Computed values

r2SCAN+rVV10 run on short-circuited Ru(0001)/Pca2_1-HfO2(111)/Ru(0001) heterostructure, 6 cation planes thick, hcp Ru strained to fit the film, abrupt single-domain model, polarization counted from cubic fluorite, with 1/2 H added for each outermost cation at its top interface, polarized toward the top interface, at the interface that the polarization points toward (remark: not checked against measurements) finished: surface density of contacts between the film's Hf and the electrode's Ru = 31.2 per nm², shortest contact distance between film Hf and electrode Ru atoms = 3.02 Å, mean interfacial bond length between film Hf and electrode Ru = 3.44 Å